compound	symmetry	case	theory	remark	result
AlInAsSb	P3m1, no. 156	-	hybrid DFT (HSE06)	-	computed energy gap 0.6 eV
CsMg4SbBi2	P4/mmm, no. 123	-	r²SCAN+D3(BJ)-ATM	without LO-TO splitting	highest optical phonon frequency at Γ 271 1/cm
Ni2C	P-62m	-	DFT (PBEsol)	-	mean density of states in a window of roughly ±0.2 eV centred on E_F 0.391 states/eV per atom
Heusler InNi2Zr	-	-	PET-OMat-S (machine-learned potential)	without LO-TO splitting	highest optical phonon frequency at Γ 195 1/cm
Sc4In2AlN7	R3m	-	DFT (r2SCAN)	-	minimum optical phonon frequency ω_min at the Γ point (imaginary modes negative) 73.06 1/cm; κ_l,avg (300 K) 8.066 W/m-K; lattice thermal conductivity κ_⊥ (normal to c) at 300 K 8.772 W/m-K; average κ_L at 300 K (isotopically pure) 8.071 W/m-K
AgScF4	P4/mmm, no. 123	-	DFT (r2SCAN)	-	unit cell dimension a 3.584 Å; c lattice constant 5.901 Å; calculated density 5.013 g cm⁻³; average nearest-neighbour interatomic distance 2.211 Å
Nb4B2SnGe	P-6m2, no. 187	-	hybrid DFT (HSE06)	-	volume per atom 15 Å^3/atom
Zn3SeTe2	Imm2, no. 44	-	hybrid DFT (HSE06)	-	computed energy gap 2.1 eV
Ni3PdGa8	Pm-3m	-	DFT (r2SCAN)	doubtful	mean density of states in a window of roughly ±0.4 eV centred on E_F 0.340 states/eV per atom
ZnAgMg	I4mm, no. 107	lattice fixed to that of MgRhZn	rSCAN	-	mean density of states in a window of roughly ±0.2 eV centred on E_F 0.232 states/eV per atom; Fermi velocity averaged over the Fermi surface 11.49 10⁵ m/s
ScEu4Ba	P4/mmm, no. 123	-	DFT (r2SCAN)	-	formation energy from the elements 0.1 eV/atom
MgSe	R3m	-	SevenNet-l3i5 (machine-learned potential)	-	volume per atom 27 Å^3/atom